Calculated properties

ZnTe (R3m) by PBE -> net spin moment 0.00 μ_B/atom
Mn7SiO12 (P42/nmc) by HSE06 -> net spin moment 1.45 μ_B/atom
LiBaScSe3 (C2/m) by vdW-DF3-opt2 -> net spin moment 0.00 μ_B/atom
Sc7As3 (P6_3mc) by PBE -> net spin moment 0.08 μ_B/atom
MoO3 (Pm) by r2SCAN+rVV10 -> net spin moment 0.00 μ_B/atom
Ca3La2Os (P4/mmm) by r²SCAN -> net spin moment 0.05 μ_B/atom
TlY2Cl7 (R3) by HSE06 -> net spin moment 0.00 μ_B/atom
CoGeO3 (R-3) by r²SCAN -> net spin moment 0.00 μ_B/atom